{"formula": "PtCo", "case": "(001) film, ~9 Å thick ({10-10} of the parent hexagonal lattice), outermost Pt replaced by Rh", "xc": "PW91", "net spin moment [μ_B/atom]": 1.29}
{"formula": "tetragonal NiCoFeAl", "sg": "I4/mmm", "xc": "DFT-PBEsol", "net spin moment [μ_B/atom]": 1.04}
{"formula": "A-type Gd₂O₃", "case": "(0001) surface plane, 11.7 Å thick film", "xc": "DFT-PBE", "net spin moment [μ_B/atom]": 2.80}
{"formula": "TiCr2Mo3N6", "sg": "P-31m", "xc": "DFT-PBE", "net spin moment [μ_B/atom]": 0.18}
{"formula": "FeNi", "sg": "P-6m2", "observed": "Fe0.5Ni0.5 (alloy, Fm-3m): saturation moment per atom 1.56 μB (single crystal, 300 K, disordered, volume magnetization)", "xc": "vdW-DF-C09", "net spin moment [μ_B/atom]": 1.59}
{"formula": "NbTa2VSe8", "sg": "P-1", "xc": "DFT-HSE06", "remark": "not the ground state", "net spin moment [μ_B/atom]": 0.28}
{"formula": "Ni", "sg": "Fm-3m", "case": "(111) surface, 8.0 Å film", "xc": "DFT-PBE", "net spin moment [μ_B/atom]": 0.67}
{"formula": "tetragonal ZrTi₃CrN₅", "sg": "I4mm", "case": "(110) surface plane, 4.3 Å thick film", "xc": "DFT-PBEsol", "net spin moment [μ_B/atom]": 0.17}
{"formula": "tetragonal MnCs₂H₅F", "sg": "I4mm", "xc": "DFT-HSE06", "net spin moment [μ_B/atom]": 0.33}
{"formula": "tetragonal ZrCrN₂", "sg": "P4/mmm", "xc": "PW91", "net spin moment [μ_B/atom]": 0.70}
{"formula": "Co2Ni2HfZrSi4", "sg": "C222", "xc": "SCAN", "net spin moment [μ_B/atom]": 0.24}
{"formula": "rhombohedral Au₂Ni₃", "sg": "R3̄m", "xc": "DFT-PBE", "net spin moment [μ_B/atom]": 0.34}
{"formula": "rutile MoO2", "sg": "P42/mnm", "xc": "DFT-PBE", "net spin moment [μ_B/atom]": 0.67}
{"formula": "Cu2Sb-type Fe₂As", "case": "(100) surface plane, 9.2 Å thick film", "xc": "DFT-r2SCAN", "net spin moment [μ_B/atom]": 1.81}
{"formula": "rhombohedral Bi₂MnS₄", "sg": "R3̄m", "case": "sheet, 1L", "xc": "WC", "net spin moment [μ_B/atom]": 0.71}
{"formula": "monoclinic Cu₄Co", "sg": "C2/m", "case": "(100) surface plane, 7.3 Å thick film", "xc": "DFT-PBEsol", "net spin moment [μ_B/atom]": 0.31}